Simulation summary

## Al(CH3)2Cl adsorbed on Al/Ni-terminated NiAl(110) precovered with 3.0 Me-amd per nm², 1.64 nm² cell, Me-amd: N,N'-dimethylacetamidinate
rev-vdW-DF2 results
Al-C bond length of the adsorbed species: 1.95 angstrom
Al-Cl bond length of the adsorbed species: 2.14 angstrom